## intermetallic Y₃Ru (#62)
r2SCAN results
formation energy: -0.29 eV per atom

## CuNbO3F (P-1)
r²SCAN+U results
formation energy: -2.38 eV per atom

## intermetallic CaCo₂Ni₃ (#65)
r2SCAN results
formation energy: -0.01 eV per atom

## Ba2MgH6 (P-3m1)
r²SCAN+rVV10 results
formation energy: -0.60 eV per atom

## ZrSi₂O₆ (#15)
r2SCAN results
formation energy: -3.23 eV per atom

## potassium magnesium chloride (K₆MgCl₈) (#225)
r2SCAN results
formation energy: -2.22 eV per atom

## indium tin sulfide (In₂SnS) (#122)
HSE06 results
formation energy: -0.25 eV per atom

## Sr2RhNbO6 (R-3)
r2SCAN results
formation energy: -2.68 eV per atom

## CaCdTe2 (I-42d)
r²SCAN+rVV10 results
formation energy: -1.03 eV per atom

## hexagonal Laves phase FeBe₂
r2SCAN results
formation energy: -0.23 eV per atom

## intermetallic BaPdIn₃ (#63)
r2SCAN results
formation energy: -0.63 eV per atom

## double perovskite Ba₂MnWO₆
HSE06 results
formation energy: -2.62 eV per atom

## intermetallic Zr₆MnBi₂ (#189)
r2SCAN results
formation energy: -0.34 eV per atom

## Th₂CN (#166)
r2SCAN results
formation energy: -1.10 eV per atom

## ZnAlSbTe (#160)
r²SCAN+rVV10 results
formation energy: -0.38 eV per atom

## sodium vanadium oxide (Na₃V₃O₈) (#164)
r2SCAN results
formation energy: -2.50 eV per atom